{"compound": "Ge3Si3N8", "space_group": "Pm", "system": "+1% biaxial strain in the (100) plane", "method": "PBE", "remark": "doubtful", "E_strain [meV atom⁻¹]": 2.223}
{"compound": "orthorhombic Fe₃Co₇", "space_group": "Amm2, orthorhombic", "system": "-2% biaxial strain in the (001) plane", "method": "PBEsol", "volume [Å3/atom]": 10.3}
{"compound": "BiSbSeTe2", "system": "sheet, +2% biaxial strain in its plane", "method": "PBE+D3(BJ)", "E_strain [meV atom⁻¹]": 5.723, "mean in-plane 2D stress (positive = tensile) [N/m]": 1.466}
{"compound": "LaV4Ag3O12", "space_group": "C2/m", "method": "r2SCAN", "magnetic moment per atom [Bohr magnetons per atom]": 0.00}
{"compound": "SnGePb6", "space_group": "P-42m", "system": "-0.75% biaxial strain in the (001) plane", "method": "PBEsol", "DOS within ~0.2 eV of EF [states/eV per atom]": 0.253}
{"compound": "monoclinic NbMoWTiO₈", "space_group": "Pm, monoclinic", "method": "AM05", "formation enthalpy [eV per atom]": -2.33}
{"compound": "orthorhombic InCrO₃", "space_group": "Pna2₁, orthorhombic", "system": "+2.4% biaxial strain in the (100) plane, other dimensions held", "method": "PBE", "magnetic moment per atom [Bohr magnetons per atom]": 0.60}
{"compound": "trigonal Hf₂Ta", "space_group": "P3m1, trigonal", "system": "on the lattice of Ti2Ta", "method": "PBEsol", "⟨dNN⟩ [Å]": 2.762, "avg. 1NN shell distance (Hf site) [Å]": 2.967}
{"compound": "hexagonal Ag₉InBi₂", "space_group": "P6̄m2, hexagonal", "method": "optB88-vdW", "DOS within ~0.4 eV of EF [states/eV per atom]": 0.321}
{"compound": "trigonal ZrVS₄", "space_group": "P3̄m1, trigonal", "method": "PBE", "magnetic moment per atom [Bohr magnetons per atom]": 0.17}
{"compound": "InGaSe₂", "system": "atomically thin sheet, +0.75% biaxial strain in its plane", "method": "HSE06", "calculated band-gap energy [eV]": 2.06}
{"compound": "orthorhombic Be₂MnV₂O₆", "space_group": "Pnnm, orthorhombic", "method": "r2SCAN", "magnetic moment per atom [Bohr magnetons per atom]": 0.82}